| crystal | symmetry | method | mean nearest-neighbour (NN) distance of phosphorus for a coordination number of 3 [angstrom] |
|---|---|---|---|
| AuPTeI | Pmc21 | GGA-PBEsol | 2.448 |